With PBEsol ΔSCF on r2SCAN+rVV10 geometries, we obtain for a Ti atom (in C6H18N3Ti; bonded to 3 N, and to 3 N of the surface) of the adsorbed product of the step N-Ti(NEtMe)3* + NH3 → N-Ti(NH2)(NEtMe)2* + HNEtMe (earlier: Ti(NEtMe)4 binds at N-H and loses NEtMe as HNEtMe) on NH/TiN(111) (1 ML, bulk-continuation N sites) (adsorbate coverage of 1.08 per nm²) (remark: its lab check passed, but had no case like this; an idealized termination; its calibration, in a metal, may not carry over; the product may have lower forms; less sure for a transition metal in a compound) a Ti 2p3/2 binding energy (referenced to the Fermi level, calibrated to one measured line) of 455.60 eV.
With PBEsol ΔSCF on r2SCAN+rVV10 geometries, we obtain for a surface Ti atom (bonded to H and 9 Ti; 0.1 Å below the adsorbate-free surface's top heavy atom) beside reacted EtOH (split into C2H5O (on Ti) and H (on Ti)) on clean Ti(0001) (adsorbate coverage of 0.84 per nm²) (remark: its lab check passed, but had no case like this; other products may be lower) a Ti 2p3/2 binding energy (referenced to the Fermi level, calibrated to one measured line) of 453.63 eV and a Ti 2p3/2 CLS relative to the substrate component of -0.11 eV.